DFT results

When Ti₂FeIr₂PdZnGa (space group #24) (ε_[100] = -1.2%, uniaxial) is calculated with DFT (r2SCAN), the cell volume per atom is 13.8 Å3/atom.